First-principles data

Task: estimate the r²SCAN-D4//ωB97X-D3(BJ) result for the gas-phase dissociative ionization e⁻ + InEt2Cl → InEtCl + C2H5⁺ + 2 e⁻ (remark: not checked against measurements).
Answer: minimum energy thermochemically required for the reaction at 0 K 10.35 eV

Task: estimate the ωB97M-V//ωB97X-D3(BJ) result for the dissociative attachment process e + CF₃CH₂CH₃ → H + CF₃CH₂CH₂⁻ in the gas phase (parent molecule: 1,1,1-trifluoropropane) (remark: not checked against measurements).
Answer: minimum energy thermochemically required for the reaction at 0 K 3.76 eV

Q: What does CCSD(T)//ωB97X-D3(BJ) give for dissociative electron attachment to gas-phase TiF(OH)₂ producing TiF(OH)⁻ and OH (remark: not checked against measurements)?
A: The minimum energy thermochemically required for the reaction at 0 K is 4.52 eV.

Task: estimate the ωB97M-V//ωB97X-D3(BJ) result for the gas-phase ion-pair formation e⁻ + MoCpBr2 → MoCpBr⁺ + Br⁻ + e⁻ (remark: not checked against measurements).
Answer: minimum energy thermochemically required for the reaction at 0 K 6.66 eV

Q: What does PBE0-D3(BJ)//ωB97X-D3(BJ) give for TaOF⁺ formation from gas-phase TaO₂F (e⁻ + TaO₂F → TaOF⁺ + O + 2e⁻) (remark: not checked against measurements)?
A: The minimum energy thermochemically required for the reaction at 0 K is 14.80 eV.

Task: estimate the r²SCAN-D4//ωB97X-D3(BJ) result for the dissociative attachment process e + AlHF₂ → F + AlHF⁻ in the gas phase (remark: not checked against measurements).
Answer: minimum energy thermochemically required for the reaction at 0 K 5.48 eV

Task: estimate the CCSD(T)//ωB97X-D3(BJ) result for ReOF₂⁺ formation from gas-phase ReO₂F₂ (e⁻ + ReO₂F₂ → ReOF₂⁺ + O + 2e⁻) (remark: not checked against measurements; some of this molecule's thresholds have a large triples correction; a ground state's spin is unsure).
Answer: minimum energy thermochemically required for the reaction at 0 K 15.28 eV

Task: estimate the B2GP-PLYP-D3(BJ)//ωB97X-D3(BJ) result for the gas-phase dissociative ionization e⁻ + AlH(OtBu) → AlH + OtBu⁺ (rearranged) + 2 e⁻ (remark: not checked against measurements).
Answer: minimum energy thermochemically required for the reaction at 0 K 9.42 eV

Task: estimate the CCSD(T)//ωB97X-D3(BJ) result for the gas-phase ion-pair formation e⁻ + SiHCl2I → SiHClI⁺ + Cl⁻ + e⁻ (remark: not checked against measurements).
Answer: minimum energy thermochemically required for the reaction at 0 K 8.59 eV

Q: What does ωB97M-V//ωB97X-D3(BJ) give for the gas-phase dissociative ionization e⁻ + AlMe2(NMe2) → AlMe(NMe2) + CH3⁺ + 2 e⁻ (remark: not checked against measurements)?
A: The minimum energy thermochemically required for the reaction at 0 K is 13.43 eV.

Q: What does ωB97M-V//ωB97X-D3(BJ) give for the dipolar dissociation (DD) channel e⁻ + GeCl₂(OH) → Cl⁻ + [GeCl(OH)]⁺ + e⁻ (gas phase) (remark: not checked against measurements)?
A: The minimum energy thermochemically required for the reaction at 0 K is 8.18 eV.

Q: What does r²SCAN-D4//ωB97X-D3(BJ) give for the gas-phase dissociative electron attachment e⁻ + BH2(tBu) → BH(tBu)⁻ + H (remark: not checked against measurements; a ground state's spin is unsure)?
A: The minimum energy thermochemically required for the reaction at 0 K is 4.19 eV.